Q: What does r2SCAN+rVV10 give for the (110) surface plane of Ba5CrN5 (No. 12) (outermost layer N, subsurface Ba and Ba)?
A: The mean tensile surface stress (τ11 + τ22)/2 is 0.3 N/m.

Task: estimate the r²SCAN result for the (01-12) surface plane of BiScS2 (No. 166) (outermost layer S, subsurface BiSc).
Answer: mean tensile surface stress (τ11 + τ22)/2 -0.4 N/m

Q: What does r²SCAN give for the (131) surface plane of BaCaAu3 (No. 63) (outermost layer 2 Au, subsurface CaAu)?
A: The mean tensile surface stress (τ11 + τ22)/2 is 0.5 N/m.

Task: estimate the r²SCAN result for the (21-34) surface plane of ZrNb3O6 (No. 148) (outermost layer Zr0.5Nb0.5O2 (out of ZrNb3O6), subsurface Zr0.5Nb2.5O4 (out of ZrNb3O6) and ZrNb3O6).
Answer: mean tensile surface stress (τ11 + τ22)/2 -0.2 N/m

Q: What does r2SCAN+rVV10 give for the (101) surface of BaPd2Sb2 (I4/mmm) (ending in Sb over Pd)?
A: The mean tensile surface stress (τ11 + τ22)/2 is 1.1 N/m.

Task: estimate the r²SCAN result for the (100) surface plane of Sc4Mg3Hf (No. 123) (outermost layer half a layer of Sc, subsurface Mg3Hf).
Answer: mean tensile surface stress (τ11 + τ22)/2 1.3 N/m

Task: estimate the r²SCAN result for the (100) surface of AuSn (P21/m) (ending in Sn over Au).
Answer: mean tensile surface stress (τ11 + τ22)/2 1.1 N/m

Task: estimate the r2SCAN+rVV10 result for the (001) surface plane of CsSnI3 (No. 127) (outermost layer half a layer of SnI2, subsurface CsI).
Answer: mean tensile surface stress (τ11 + τ22)/2 0.1 N/m

Task: estimate the r²SCAN result for the (001) surface plane of ScVO4 (No. 63) (outermost layer half a layer of Sc, subsurface O).
Answer: mean tensile surface stress (τ11 + τ22)/2 -0.3 N/m

Q: What does r2SCAN+rVV10 give for the (100) surface plane of K2SeBr6 (No. 128) (outermost layer half a layer of Br, subsurface half a layer of Br and K2SeBr2)?
A: The mean tensile surface stress (τ11 + τ22)/2 is 0.1 N/m.

Task: estimate the r2SCAN+rVV10 result for the (001) surface plane of La3SnN2 (No. 59) (outermost layer Sn, subsurface 2 La).
Answer: mean tensile surface stress (τ11 + τ22)/2 0.1 N/m

Task: estimate the r²SCAN result for the (11-20) surface plane of InMo6S8 Chevrel phase (outermost layer S, subsurface S).
Answer: mean tensile surface stress (τ11 + τ22)/2 0.7 N/m